tetragonal InSe2Tl (I4/mcm, No. 140) | HSE06+D3 | net spin moment 0.0 μ_B/atom
monoclinic Ca2Sb2Zn (Pm, No. 6) | r2SCAN+rVV10 | net spin moment 0.0 μ_B/atom
Ag2MgSiTe4 (I-4) | r2SCAN+rVV10 | net spin moment 0.0 μ_B/atom
monoclinic NiO5Ti2 (C2/c, No. 15) | r2SCAN+U | net spin moment 0.0 μ_B/atom